Formula; Case; Method; Remark; Result
EtI adsorbed on β-Si3N4(0001) with 6.0 NH2 and 6.0 NH per nm²; coverage 0.67 per nm², intact; r2SCAN+rVV10; not checked against measurements; ΔE_ads (negative means binding) -0.47 eV
HCl adsorbed on α-quartz SiO2(0001) with 9.7 F per nm²; coverage 0.70 per nm², intact; r2SCAN+rVV10; not checked against measurements; ΔE_ads (negative means binding) -0.22 eV
Hf(NMe2)4 adsorbed on hydroxylated monoclinic ZrO2(-111), with 4.5 bridging OH per nm²; coverage 0.75 per nm², intact; RPBE-D3//r2SCAN+rVV10; "not checked against measurements; a bond of the surface opens"; ΔE_ads (negative means binding) -2.40 eV
H2 adsorbed on Si(100)-(2×1), with one F on each dimer atom; coverage 0.85 per nm², intact; r2SCAN+rVV10; not checked against measurements; ΔE_ads (negative means binding) -0.08 eV
EtSH adsorbed on GaN(0001), with NH2 on three in four of the top Ga atoms and NH3 on the rest; coverage 0.95 per nm², intact; ωB97M-V//r2SCAN+rVV10; "not checked against measurements; the slab has an unscreened polarization field"; ΔE_ads (negative means binding) -0.40 eV
SiPh(OMe)3 adsorbed on bare Cu2O(111); coverage 0.81 per nm², intact; RPBE-D3//r2SCAN+rVV10; "not checked against measurements; the surface is metastable, as it has a lower form"; ΔE_ads (negative means binding) -2.21 eV
SiHF₃ surface species on a Mo₃Si(110) slab with silicon termination; -; optB88-vdW//rev-vdW-DF2; the same calculation in rev-vdW-DF2 missed its lab check; "binding energy to the surface (negative if bound) -0.74 eV; formation energy (gas-phase references: HF, SiH₄, H₂) -4.81 eV"
SiH2(NHtBu)2 adsorbed on TiN(111), with a full layer of O in the places of the next N, and H on one O in three; coverage 0.62 per nm², intact; rev-vdW-DF2; "not checked against measurements; an idealized termination"; ΔE_ads (negative means binding) -1.18 eV
N adatom on clean rutile TiO₂(110); coverage 0.87 per nm²; r2SCAN+rVV10; "not checked against measurements; depends on the slab's thickness; at best metastable, as a reacted form is lower in r2SCAN+rVV10"; "ΔE_ads (negative means binding) -1.20 eV; energy of adsorption from half an isolated N₂ molecule 3.60 eV"
Al(dmap)Cl2 adsorbed on Al/Ni-terminated NiAl(110); dmap: 1-dimethylamino-2-propoxide; RPBE//rev-vdW-DF2; "the same calculation in rev-vdW-DF2 missed its lab check; an adsorbate has partly split"; "binding energy to the surface (negative if bound) -0.15 eV; formation energy (against Al(s), CH4(g), H2O(g), NH3(g), HCl(g) and H2(g)) 1.95 eV"
BMe3 adsorbed on amorphous Al2O3 with 7.2 OH per nm²; coverage 0.90 per nm², intact; r2SCAN+rVV10; "not checked against measurements; one small patch, and a learned potential made the glass; the surface is metastable, as it has a lower form"; ΔE_ads (negative means binding) -0.99 eV
AlEt3 adsorbed on 4H-SiC(0001), with one OH on each top Si atom; coverage 1.02 per nm², intact; ωB97M-V//r2SCAN+rVV10; "not checked against measurements; an idealized termination; counts from the monomer, though the vapour can be largely dimers"; ΔE_ads (negative means binding) -0.98 eV
aniline adsorbed on fluorinated monoclinic HfO2(001), with 7.6 bridging F per nm²; coverage 0.95 per nm², intact; ωB97M-V//r2SCAN+rVV10; "not checked against measurements; one of several forms of this termination; the surface is metastable, as it has a lower form"; ΔE_ads (negative means binding) -1.72 eV
HCHO adsorbed on Co/Si-terminated CoSi2(110); -; optB88-vdW//rev-vdW-DF2; the same calculation in rev-vdW-DF2 missed its lab check; "binding energy to the surface (negative if bound) -2.02 eV; formation energy (gas-phase references: CH₄, H₂O, H₂) 0.24 eV"
GaEt3 adsorbed on a free monolayer of MoS2, with one top S in 16 missing; coverage 0.72 per nm², intact; rev-vdW-DF2//r2SCAN+rVV10; not checked against measurements; ΔE_ads (negative means binding) -0.73 eV
HBr adsorbed on bare Co(0001); coverage 1.19 per nm², intact; vdW-DF2; "the same calculation in r2SCAN+rVV10 missed its lab check; at best metastable, as a reacted form is lower in r2SCAN+rVV10"; ΔE_ads (negative means binding) -0.21 eV
Ru(101̄5) with adsorbed CH₃CH(CH₃)CHC(CH₃)CH₃; -; rev-vdW-DF2; this method missed its lab check; "binding energy to the surface (negative if bound) -1.97 eV; formation energy with CH₄(g) and H₂(g) as reference states 3.10 eV"
Mo(321) with adsorbed CH₃I; -; rev-vdW-DF2; this method missed its lab check; "binding energy to the surface (negative if bound) -1.31 eV; formation energy (gas-phase references: CH₄, HI, H₂) -0.65 eV"
WI₃/t-WSi₂(112) (Si-terminated); -; optB88-vdW//rev-vdW-DF2; the same calculation in rev-vdW-DF2 missed its lab check; "binding energy to the surface (negative if bound) -5.88 eV; E_f [reference phases: W(s), HI(g), H₂(g)] -4.28 eV"
Ir(111) with adsorbed CH₃C(CH₃)O; -; optB88-vdW//rev-vdW-DF2; the same calculation in rev-vdW-DF2 missed its lab check; "binding energy to the surface (negative if bound) -0.81 eV; formation energy (gas-phase references: CH₄, H₂O, H₂) 2.00 eV"
HI surface species on a Mo₅Si₃(110) slab with silicon termination; -; r2SCAN+rVV10//rev-vdW-DF2; "the same calculation in rev-vdW-DF2 missed its lab check; some starts fell apart, so it may be short-lived"; binding energy to the surface (negative if bound) -0.57 eV
SiH(NMe2)3 adsorbed on bare amorphous InGaZnO4; coverage 0.86 per nm², intact; ωB97M-V//r2SCAN+rVV10; "not checked against measurements; one small patch, and a learned potential made the glass; at best metastable, as a reacted form is lower in r2SCAN+rVV10; a bond of the surface opens"; ΔE_ads (negative means binding) -2.86 eV
Ir(EtCp)(cod) adsorbed on Si-terminated IrSi(011) (axes b < a < c); cod: 1,5-cyclooctadiene; r2SCAN+rVV10//rev-vdW-DF2; the same calculation in rev-vdW-DF2 missed its lab check; "binding energy to the surface (negative if bound) -1.65 eV; E_f [reference phases: Ir(s), CH₄(g), H₂(g)] 15.62 eV"
Al(CH₃CH(CH₂)CH₃)2I on Al-terminated Al₃Ti(110); -; RPBE//rev-vdW-DF2; "the same calculation in rev-vdW-DF2 missed its lab check; some starts fell apart, so it may be short-lived"; "binding energy to the surface (negative if bound) -0.03 eV; reaction energy to form it from solid aluminum and gaseous CH₄, HI and H₂ 5.31 eV"